In2BiSb in #115 by DFT-PBEsol => E_mix (ref. InSb and InBi, both F-43m) 4.777 meV/atom